According to DFT-PBEsol, ScCsBr2Cl [P4/mmm] ((110) biaxial strain, ε = +1.5%) has a lattice strain Δd/d0 of the (110) planes of -1.256 %.
At the DFT-PBEsol level, NbK3O8 [I-42m] ((110) biaxial strain, ε = +1%) shows a lattice strain Δd/d0 of the (110) planes of -0.868 %.
At the DFT-PBEsol level, IrCu2 [I4/mmm] (-1% biaxial strain in the (110) plane) (remark: doubtful) shows a lattice strain Δd/d0 of the (110) planes of 1.144 %.
At the DFT-PBEsol level, ordered Ba0.5Sr0.5HfO3 [P4/mmm] ((110) biaxial strain, ε = -0.8%) shows a lattice strain Δd/d0 of the (110) planes of 0.369 %.
At the DFT-PBEsol level, Na2MnGeS4 [I-42m] (-2.4% biaxial strain in the (110) plane) shows a lattice strain Δd/d0 of the (110) planes of 1.901 %.
According to DFT-PBE, PdPtNb6 [P4/mmm] ((110) biaxial strain, ε = +1%) has a lattice strain Δd/d0 of the (110) planes of -1.025 %.
According to DFT-PBEsol, Cu3Ni3Co2 [P4mm] ((110) biaxial strain, ε = +1%) has a lattice strain Δd/d0 of the (110) planes of -1.360 %.
At the DFT (LDA) level, ordered W0.75Mo0.25O3 [P4/mmm] ((110) biaxial strain, ε = +2%) shows a lattice strain Δd/d0 of the (110) planes of -1.567 %.
According to DFT-PBEsol, ZrNb2CN2 [I4/mmm] (+3% biaxial strain in the (110) plane) has a lattice strain Δd/d0 of the (110) planes of -1.166 %.
According to DFT-PBE, T2-phase NbNaO3 ((110) biaxial strain, ε = +2%) has a lattice strain Δd/d0 of the (110) planes of -0.213 %.
At the DFT-r2SCAN level, LuBa2Cu3O6 [P4/mmm] (-2% biaxial strain in the (110) plane) shows a lattice strain Δd/d0 of the (110) planes of 1.101 %.
At the DFT-PBEsol level, Ag4FCl3 [P4/mmm] ((110) biaxial strain, ε = -1%) shows a lattice strain Δd/d0 of the (110) planes of 1.240 %.
At the DFT-r2SCAN level, RuIrO4 [P-421m] (-1.5% biaxial strain in the (110) plane) shows a lattice strain Δd/d0 of the (110) planes of 0.791 %.
At the DFT-PBE level, NiCuAl2 [P4/mmm] (-3% biaxial strain in the (110) plane) shows a lattice strain Δd/d0 of the (110) planes of 2.093 %.
According to DFT-PBEsol, ordered Ta0.5Nb0.5C [P4/mmm] ((110) biaxial strain, ε = -1.5%) has a lattice strain Δd/d0 of the (110) planes of 0.452 %.
According to DFT-PBE, NbTi3N4 [I4/mmm] ((110) biaxial strain, ε = -0.5%) has a lattice strain Δd/d0 of the (110) planes of 0.345 %.